Calculated properties

We ran r2SCAN+rVV10 on MoPtSe$_2$Te$_2$ [No. 164] and found that its D$_{calc}$ is 8.112 g cm⁻³, its average nearest-neighbour interatomic distance is 2.626 Å, its lattice constant a is 3.645 Å, its cell length c is 12.53 Å and its mean bond length between the Mo site and its 6 nearest neighbours is 2.751 Å.